DFT results

formula & symmetry & system & method & remark & result \\
\hline
ordered Ge$_{0.75}$Si$_{0.25}$ & P3m1, No. 156 & biaxial ε$_∥$ = -1.5%, (0001) plane & GFN1-xTB (tight binding) & - & ΔE vs. the undeformed cell 5.398 meV per atom; average in-plane stress (tensile positive) -2.489 GPa \\
3C-SiC & - & uniaxially strained by -2% along [110] & Vashishta (force field) & - & ΔE vs. the undeformed cell 4.459 meV per atom; σ (uniaxial, tension positive) -6.930 GPa \\
cubic SrCl$_2$ & - & biaxial ε$_∥$ = +1%, (110) plane & DFT-PBEsol & - & ΔE vs. the undeformed cell 0.777 meV per atom; average in-plane stress (tensile positive) 0.539 GPa \\
C & Fd$\bar{3}$m, No. 227 & biaxial ε$_∥$ = +1.6%, (001) plane & PET-OMat-S (machine-learned potential) & - & ΔE vs. the undeformed cell 9.457 meV per atom; average in-plane stress (tensile positive) 16.45 GPa \\
rhombohedral GeTe & - & +2% (0001) biaxial strain, out-of-plane dimension fixed & DFT-PBE & - & ΔE vs. the undeformed cell 6.531 meV per atom; average in-plane stress (tensile positive) 1.951 GPa \\
beta-cristobalite SiO$_2$ & I$\bar{4}$2d, No. 122 & +2.25% (001) biaxial strain, out-of-plane dimension fixed & PBE+D3(BJ) & - & ΔE vs. the undeformed cell 2.601 meV per atom; average in-plane stress (tensile positive) 1.260 GPa \\
delafossite CuAlO2 & R-3m & +0.5% biaxial strain in the (0001) plane & PBEsol+D3 & - & ΔE vs. the undeformed cell 0.557 meV per atom; average in-plane stress (tensile positive) 1.738 GPa \\
beta-brass (CuZn) & Pm-3m & +2% biaxial strain in the (111) plane, other dimensions held & DFT-PBEsol & doubtful & ΔE vs. the undeformed cell 9.275 meV per atom \\
ordered In$_{0.5}$Ga$_{0.5}$P & P3m1, No. 156 & uniaxial [0001] strain of +3.6%, laterally clamped & PW91 & - & ΔE vs. the undeformed cell 12.85 meV per atom; σ (uniaxial, tension positive) 4.830 GPa \\
GaBP$_2$ & P$\bar{4}$m2, No. 115 & +3% (001) biaxial strain, out-of-plane dimension fixed & AM05 & - & ΔE vs. the undeformed cell 21.55 meV per atom; average in-plane stress (tensile positive) 7.048 GPa \\
InBN$_2$ & P$\bar{4}$m2, No. 115 & +1% (001) biaxial strain, out-of-plane dimension fixed & DFT-PBEsol & - & ΔE vs. the undeformed cell 2.570 meV per atom; average in-plane stress (tensile positive) 4.494 GPa \\
wurtzite ZnS & P63mc & +2.4% uniaxial strain along [0001] & SevenNet-0 (machine-learned potential) & - & ΔE vs. the undeformed cell 3.590 meV per atom; σ (uniaxial, tension positive) 2.398 GPa \\